Simulation summary

Rb$_{2}$GaWF$_{6}$ (Fm$\bar{3}$m)
functional: r²SCAN + SOC
magnetocrystalline anisotropy coefficient: -0.0005 MJ/m³
E$_{MCA}$: -0.0006 meV per magnetic atom

YMg$_{2}$Co (Cmcm)
functional: r²SCAN + SOC
magnetocrystalline anisotropy coefficient: 0.12 MJ/m³
E$_{MCA}$: 0.065 meV per magnetic atom

Cr6AlSi (Pm-3)
functional: r²SCAN + SOC
magnetocrystalline anisotropy coefficient: 0.0061 MJ/m³
E$_{MCA}$: 0.0006 meV per magnetic atom

Zr$_{3}$MoCo$_{8}$ (R3m)
functional: r²SCAN + SOC
magnetocrystalline anisotropy coefficient: 0.024 MJ/m³
E$_{MCA}$: 0.0028 meV per magnetic atom

MgCr$_{2}$O$_{2}$(PO$_{4}$)$_{2}$ (P$\bar{1}$)
functional: r²SCAN + SOC
magnetocrystalline anisotropy coefficient: 0.27 MJ/m³
E$_{MCA}$: 0.14 meV per magnetic atom
magnetocrystalline anisotropy field μ₀H_A: 2.3 T
magnetic hardness parameter: 2.01
upper bound on (BH)_max: 16 kJ/m³

V$_{3}$Rh$_{2}$Pt (P4/mmm)
functional: r²SCAN + SOC
magnetocrystalline anisotropy coefficient: 0.34 MJ/m³
E$_{MCA}$: 0.087 meV per magnetic atom

ScCoSn (Cmcm)
functional: r²SCAN + SOC
magnetocrystalline anisotropy coefficient: 0.13 MJ/m³
E$_{MCA}$: 0.044 meV per magnetic atom

Ti$_{4}$CrZn$_{3}$ (P4/mmm)
functional: r²SCAN + SOC
magnetocrystalline anisotropy coefficient: -0.072 MJ/m³
E$_{MCA}$: -0.055 meV per magnetic atom

Na$_{2}$MnHfTe$_{4}$ (P2/m)
functional: r²SCAN + SOC
magnetocrystalline anisotropy coefficient: 0.0016 MJ/m³
E$_{MCA}$: 0.0022 meV per magnetic atom

Sc2FeAgC (P4/mmm)
functional: r²SCAN + SOC
magnetocrystalline anisotropy coefficient: -0.30 MJ/m³
E$_{MCA}$: -0.15 meV per magnetic atom

Zr4FeAu (P4/mcc)
functional: r²SCAN + SOC
magnetocrystalline anisotropy coefficient: -0.38 MJ/m³
E$_{MCA}$: -0.29 meV per magnetic atom

ScFe$_{3}$C (Pm$\bar{3}$m)
functional: r²SCAN + SOC
magnetocrystalline anisotropy coefficient: -0.82 MJ/m³
E$_{MCA}$: -0.10 meV per magnetic atom

MoCo$_{8}$ (I4/mmm)
functional: r²SCAN + SOC
magnetocrystalline anisotropy coefficient: -0.41 MJ/m³
E$_{MCA}$: -0.033 meV per magnetic atom

MoCo$_{2}$Rh (Cmcm)
functional: r²SCAN + SOC
magnetocrystalline anisotropy coefficient: 0.27 MJ/m³
E$_{MCA}$: 0.042 meV per magnetic atom

FeRhCu (P4/nmm)
functional: r²SCAN + SOC
magnetocrystalline anisotropy coefficient: -0.082 MJ/m³
E$_{MCA}$: -0.019 meV per magnetic atom

MnVCl$_{6}$ (P1)
functional: r²SCAN + SOC
magnetocrystalline anisotropy coefficient: 0.15 MJ/m³
E$_{MCA}$: 0.086 meV per magnetic atom
magnetocrystalline anisotropy field μ₀H_A: 0.99 T
magnetic hardness parameter: 1.15
upper bound on (BH)_max: 28 kJ/m³